Computed values

Calculations on NbW [Pm-3m, No. 221] (under 4 GPa) with PET-MAD-S 1.6 (machine-learned potential) (remark: without LO-TO splitting) yield a highest Γ-point phonon frequency of 195 1/cm.

With PBE, we obtain for CaPbSe$_2$ [P4/mmm, No. 123] (remark: without LO-TO splitting) a highest Γ-point phonon frequency of 147 1/cm.

With SevenNet-l3i5 (machine-learned potential), we obtain for MoO$_6$Re [Pmm2, No. 25] (remark: without LO-TO splitting) a highest Γ-point phonon frequency of 801 1/cm.

With PBEsol, we obtain for Cu$_2$InO$_4$Sc [P2/m, No. 10] (lattice fixed to that of Cu$_2$InAlO$_4$) (remark: without LO-TO splitting) a highest Γ-point phonon frequency of 766 1/cm.